Computed values

- Tl₂MnCl₃F (No. 71): r²SCAN+U+rVV10 effective electron mass in the a direction 0.24 m_0, effective mass of electrons along the crystallographic b axis 0.37 m_0, m_e*[001] 34 m_0
- SrTcO₄I (No. 12): r²SCAN+rVV10 average net Bader charge per Sr atom 1.67 e, average net Bader charge per Tc atom 2.64 e, average net Bader charge per O atom -0.90 e, average net Bader charge per I atom -0.71 e
- Y4N3F (Cmmm): r²SCAN plasma frequency 4.39 eV, root-mean-square Fermi velocity 6.15 ×10⁵ m/s, ρ·λ 16.7 ×10⁻¹⁶ Ω m², plasma frequency along the direction where it is lowest 3.91 eV, ω_p,max 4.88 eV, resistivity × MFP along the best axis 13.6 ×10⁻¹⁶ Ω m²
- Nb₂V₃Ga (No. 194): r²SCAN interband part of Im ε(ω) at a photon energy of 3 eV 19, interband part of Im ε(ω) at a photon energy of 5 eV 12
- LaRh₂Zn₉ (No. 141): r²SCAN zinc 3d occupation number per atom 10, DOS-weighted average of E − E_F over occupied Zn 3d states -7.49 eV
- Ba₄AgGa (No. 123): r²SCAN+rVV10 (remark: metallic, and in good metals electrons carry most of the heat) B/G 1.71, v_l 2.51 km/s, speed of sound (transverse waves) 1.44 km/s, Debye velocity 1.60 km/s, T_D 136 K, κ_L,min 0.24 W/(m·K)
- Co₂IrPt (No. 166): r²SCAN PDOS(E_F) of cobalt 3d orbitals per eV per atom of Co 1.32, PDOS(E_F) of iridium 5d orbitals per eV per atom of Ir 0.63, PDOS(E_F) of platinum 5d orbitals per eV per atom of Pt 0.49
- Na₂Pr₄O₂Cl₉ (No. 11): r²SCAN B_0 35 GPa
- Ca₃SiO₄Cl₂ (No. 14): r²SCAN bulk modulus B 42.6 GPa
- Y₂Ni₆B (No. 166): r²SCAN bulk resistivity times mean free path along the axis where the product is largest 24.9 ×10⁻¹⁶ Ω m²
- LiSr₂PuO₆ (No. 14): r²SCAN+U heat of formation -2.8 eV per atom
- CeBiPuO₂ (No. 107): r²SCAN mean Bader basin volume V_Bader of Ce 19.4 Å^3, mean Bader basin volume V_Bader of Bi 41.7 Å^3, mean Bader basin volume V_Bader of Pu 20.2 Å^3, mean Bader basin volume V_Bader of O 12.6 Å^3